r²SCAN run on CuH2Pd2 (103) surface [I4/mmm, no. 139] finished: r²SCAN adsorption energy E_ads of molecularly adsorbed H2 = -0.32 eV
r²SCAN run on GeNdPd2 [Pnma, no. 62] (remark: 4f moments left out) finished: magnetization M = 0.0 μ_B/atom
r²SCAN run on K2NiF4-type Ca2GeO4 finished: self-trapped hole (STH) level above Ev = 1.98 eV, self-trapping energy for holes = 0.519 eV
r²SCAN run on CdOsSc2 (111) surface [Fm-3m, no. 225] finished: vacuum work function = 3.4 eV
r²SCAN run on AlFeO6Sr2 [Fm-3m, no. 225], neutral aluminum vacancy finished: total magnetic moment change ΔM upon vacancy formation = 0.89 μB
HSEsol run on ordered CuIn0.875Ga0.125SeS [C2, no. 5] finished: enthalpy of formation = -0.6 eV/atom
r2SCAN+rVV10 run on ClGdSi [P-3m1, no. 164] finished: magnetization M = 0.0 μ_B/atom
r²SCAN run on N3YZr2 (110) surface [I4/mmm, no. 139] finished: r²SCAN adsorption energy E_ads of molecularly adsorbed H2 = -0.09 eV
r²SCAN run on Sc3SiC [P4/mbm] finished: mass density = 3.37 g/cm3, decomposition energy (negative if stable) = -44 meV per atom, cohesive energy Ec = 5.65 eV/atom, DOS(EF) = 0.50 per eV per atom
r2SCAN+rVV10 run on HgIn2Te [R-3m, no. 166] finished: enthalpy of formation = -0.2 eV/atom
r2SCAN+rVV10 run on BiCaO6SrTb [P21, no. 4] finished: electron band mass = 0.68 mₑ
r²SCAN run on As2SSc3 [P-3m1, no. 164] finished: mass density = 4.47 g/cm3, decomposition energy (negative if stable) = 12 meV per atom, cohesive energy Ec = 5.25 eV/atom, DOS(EF) = 0.29 per eV per atom